First-principles data

Compound, System, Theory, Remark, Gibbs energy of reaction at 100 °C and 1 bar [kJ/mol], Gibbs energy of reaction at 200 °C and 1 bar [kJ/mol], Gibbs energy of reaction at 300 °C and 1 bar [kJ/mol], Gibbs energy of reaction at 400 °C and 1 bar [kJ/mol]
the gas-phase reaction SiCl(CH3)3 + SiH(OSiH3)3 → SiH(CH3)3 + SiCl(OSiH3)3, second reactant: a molecular model of a hydride; surface modeled: silica, ωB97M-V//ωB97X-D3(BJ), not checked against measurements, 7.0, 6.8, 6.6, 6.6